First-principles data

Calculations on In2Al2PAsSb2 (Cm, no. 8) (uniaxial strain ∥ [100]: -1.5%) with HISS yield a computed band gap of 0.83 eV.

With TM, we obtain for AlB3N4 (P-43m, no. 215) (at p = 4 GPa) a computed band gap of 3.58 eV.

Calculations on Bi2SSe2 (R-3m, no. 166) with HSE06+D3 yield a computed band gap of 0.88 eV.

With HSE06, we obtain for Cu3Ru (Pmmm, no. 47) (at the lattice parameters of RuIr3) a computed band gap of 0.00 eV.

With rev-vdW-DF2, we obtain for Sn2HgSe2Te (P3m1, no. 156) a computed band gap of 0.00 eV.

With HSE06, we obtain for YGaAl2N4 (Cm) (on the lattice of ScGaAl2N4) a computed band gap of 3.74 eV.

Calculations on Ga2NP (R3m) (+3% biaxial strain in the (0001) plane) with HSE06 yield a computed band gap of 0.00 eV.

Measurements on Si3N4 (Fd-3m) find a band gap of 5.05 eV (γ, spinel). Calculations on gamma-Si3N4 (Fd-3m) with HSE06 yield a computed band gap of 4.82 eV.

With PBEsol+DMFT, we obtain for V3TaHf2N6 (R32, no. 155) a computed band gap of 0.00 eV.

When As2S3 (amorphous) is measured, the optical gap is 2.4 eV (Tauc gap, bulk glass, approximate). Calculations on anorpiment (As2S3) (P-1, no. 2) with HSE06+D3(BJ) yield a computed band gap of 2.56 eV.

Calculations on Y3SbAsSe (C2, no. 5) with revTPSS yield a computed band gap of 0.00 eV.

Calculations on AgBa2NaBr6 (R3, no. 146) (at p = 1 GPa) with rev-vdW-DF2 yield a computed band gap of 2.86 eV.